[SOGGA] theta-TaN (space group P-6m2), Ni substituting for Ta, 1 in 18 (remark: doubtful: it includes the strain energy of another functional's geometry): substitution energy = 3.53 eV
[LDA] rock salt PuS, substitutional P on the S site (PS), 1 out of 16 (remark: doubtful: it includes the strain energy of another functional's geometry): substitution energy = 1.42 eV
[GGA-PBEsol] intermetallic Mg6AgGa (space group Fmmm): density of states within about 0.4 eV of the Fermi energy = 0.375 states/eV per atom
[optB88-vdW] molybdenum aluminum carbide Mo2AlC (space group R3m), substitutional Ta on the Mo site (TaMo) (site 2 of 2), 1 out of 14: density of states within about 0.4 eV of the Fermi energy = 0.576 states/eV per atom
[HISS] intermetallic MgIn8 (space group I4/mmm), substitutional Cu on the Mg site (CuMg), 1 out of 4: density of states within about 0.4 eV of the Fermi energy = 0.388 states/eV per atom
[GGA-PBEsol] U2RhC2 (space group I4/mmm), (001) surface, 6.2 Å film: mean nearest-neighbour distance = 2.258 Å, z_max − z_min of the slab's atomic positions = 4.274 Å, shortest interatomic distance = 2.137 Å
[GGA-PBEsol] full-Heusler MnCo2Al, substitutional Sn on the Mn site (SnMn), 1 out of 8: a-axis lattice constant = 5.668 Å, ⟨d⟩ from the doped site to its 8 NNs = 2.511 Å, atomic volume change ΔΩ/Ω0 = 2.304 %
[GGA-PBEsol] intermetallic SrMg5In2 (space group Immm), substitutional Sn on the In site (SnIn), 1 out of 6: density of states within about 0.4 eV of the Fermi energy = 0.380 states/eV per atom
[LDA] Ir2CoZn, (110) film, about 8 Å thick: magnetic moment = 0.34 μB/atom
[SOGGA] intermetallic Pt3Al2 (space group P6_3/mmc), (0001)-oriented surface, 6.5 Å thick (remark: doubtful: it includes the strain energy of another functional's geometry): surface energy per unit area = 1.37 J/m2
[HSE] magnesium zinc telluride Mg2Zn5Te7 (space group Imm2), substitutional Cu on the Zn site (CuZn) (site 2 of 3), 1 out of 10: calculated largest spacing between adjacent energy levels near the Fermi level = 2.046 eV, calculated HOMO-LUMO gap = 0.000 eV
[rVV10] Mg2MnCl6 (space group C2/m), sheet, 1 layer: magnetic moment = 0.56 μB/atom
[r²SCAN] calcium tungsten oxide Ca3WO6 (space group R-3), substitutional Ta on the W site (TaW) (site 1 of 2), 1 out of 4 (remark: doubtful): substitution energy = 0.17 eV
[SCAN+rVV10] Pb4SSe2Te (space group R3m), neutral Pb vacancy (VPb) (next to 6 Se), supercell size: 32 atoms, reference: pure elements (remark: doubtful: it includes the strain energy of another functional's geometry): formation enthalpy = 2.44 eV
[OFR2] yttrium gold germanide Y8AuGe5 (space group I-4), substitutional Ga on the Ge site (GaGe) (site 1 of 2), 1 out of 10: density of states within about 0.4 eV of the Fermi energy = 0.601 states/eV per atom
[LAK] Fr4TlBr5 (space group I4): calculated smallest valence-to-conduction band gap at the same k-point = 4.263 eV